Simulation summary

Task: estimate the PBEsol on rescaled r2SCAN geometries result for cleavage through a sheet of interstitial B in the (111) plane of CoSi2 [Fm-3m] (fluorite-type structure, 2.05 B per nm² or 1 per 4 primitive cells of the plane, neutral cell, cut between atomic planes 1.53 Å apart, with Si outermost on both sides) (remark: not checked against measurements; may depend on the slab's thickness).
Answer: change in relaxed ideal work of fracture per B atom (energy at the new surface minus that in the bulk, negative if embrittling) -1.23 eV, relaxed (W_sep − W_sep,pure)/W_sep,pure -11.8 % and relaxed cleavage energy (sum over both faces) 3.02 J/m2